Computed values

Na5NpO6 (C2/m) by HSE06 -> calculated lowest direct band-gap energy E_dir 3.289 eV
BaCaNH (P6_3mc) by TM -> calculated lowest direct band-gap energy E_dir 1.754 eV
SrCaW2O8 (I-4) by r2SCAN -> calculated lowest direct band-gap energy E_dir 4.647 eV
CS2 (carbon bisulfide) (Pbcn) by DD-r²SCANH -> calculated lowest direct band-gap energy E_dir 5.672 eV
Sr2SnH8 (C2/m) by OFR2 -> calculated lowest direct band-gap energy E_dir 2.710 eV
Bi4STe5 (Cm), shear strain of +0.75% between the [010] and [001] directions by HSE06+D3(BJ) -> calculated lowest direct band-gap energy E_dir 0.888 eV
SnMoS4, sheet, +0.8% biaxial strain in its plane by HSE12s -> calculated lowest direct band-gap energy E_dir 0.262 eV
C34H44 (P-1), at 1.5 GPa by r²SCAN+D3(BJ) -> calculated lowest direct band-gap energy E_dir 1.518 eV
In5P3Sb2 (Imm2), +4.5% isotropic strain within the (001) plane by r2SCAN (remark: doubtful: the gap is so narrow that the bands may be crossed or inverted) -> calculated lowest direct band-gap energy E_dir 0.061 eV
SiP2O7 (P63/m) by HSE06@PBE -> calculated lowest direct band-gap energy E_dir 8.129 eV
CdS (cadmium monosulfide) (R3m) by PBE0 -> calculated lowest direct band-gap energy E_dir 2.816 eV [observed: CdS (P63mc): band gap = 2.4 eV (295 K)]
Pb3CdSnTe5 (R3m) by TPSSh -> calculated lowest direct band-gap energy E_dir 1.024 eV
C7H9NO2S (P1), -0.75% biaxial strain in the (100) plane by revM11 -> calculated lowest direct band-gap energy E_dir 10.56 eV
Al3BP4 (R3m) by HSE06 -> calculated lowest direct band-gap energy E_dir 2.007 eV, direction-averaged hole mass m_h (harmonic mean) 0.348 m0
ZrSe3 (zirconium triselenide), two-dimensional structure, isotropic in-plane strain of +1.2% by PBEsol -> calculated lowest direct band-gap energy E_dir 0.622 eV
SiC (carborundum) (P-3m1) by r²SCAN-L (remark: doubtful) -> calculated lowest direct band-gap energy E_dir 2.988 eV [observed: SiC (3C, F-43m): smallest direct gap = 6.0 eV (298 K)]
C14H10N4 (P-1) by HSE06+D3(BJ) -> calculated lowest direct band-gap energy E_dir 3.576 eV
K5AgO2Po (P4/mmm) by WC -> calculated lowest direct band-gap energy E_dir 1.481 eV
Ag3Zn2F7 (I4/mmm), at 16 GPa by PBEsol -> calculated lowest direct band-gap energy E_dir 1.281 eV
Sn3F8 (tritin octafluoride) (P2_1/c) by HSE06 -> calculated lowest direct band-gap energy E_dir 4.639 eV
Cd2Al2SiGeO8F2 (C2), [010] axis strained uniaxially by -2.4% by DSH -> calculated lowest direct band-gap energy E_dir 6.321 eV
double perovskite Sr2CoNbO6 (Fm-3m) by HLE17 -> calculated lowest direct band-gap energy E_dir 1.361 eV
Cd6S5Te (R3), +1% uniaxial strain along [1-100] by GW (G₀W₀@r²SCAN) -> calculated lowest direct band-gap energy E_dir 1.866 eV
cassiterite (tin(IV) oxide), -1.5% isotropic strain within the (100) plane by HSEsol -> calculated lowest direct band-gap energy E_dir 2.977 eV [observed: unstrained SnO2 (rutile, P42/mnm): band gap = 3.7 eV (0 K)]